formula	symmetry	case	functional	result
δ-GeS2	I41/acd	electrons	DFT-HSE06	(PF/τ)_max (300 K, abs(S) ≥ 100 μV/K) 6.1 ×10¹⁰ W/(m K² s)
bismuth oxyselenide (Bi2O2Se)	I4/mmm	valence-band holes	HSE06+SOC	(PF/τ)_max (300 K) 24 ×10¹⁰ W/(m K² s); (PF/τ)_max (600 K) 78 ×10¹⁰ W/(m K² s); (PF/τ)_max (900 K) 120 ×10¹⁰ W/(m K² s)